crystal	system	functional	remark	net Ir growth per cycle (100 °C) [atoms/nm²]
AB-type thermal ALD process for Ir on Ir(100) (A = [Ir(cod)(EtCp)], B = O3)	doses: 10 Pa for 2 s then 100 Pa for 10 s, with 5 s purges, cod: 1,5-cyclooctadiene	a mean-field microkinetic model on optB88-vdW//rev-vdW-DF2 (worse than guessing on published processes)	this model missed its lab check; the model has no sink for the precursor's carbon, so any that stays limits growth; no growth of Ir, with solid IrO2 favoured; that may be false, as this functional puts deposition too far uphill; not yet steady	0.050